Simulation summary

amorphous GeO2 with one added La atom, in the +1 charge state, mean over the most stable site of each cell by r²SCAN (remark: this method missed its lab check; a learned potential made the glass) => distance from La to its nearest atom 2.12 Å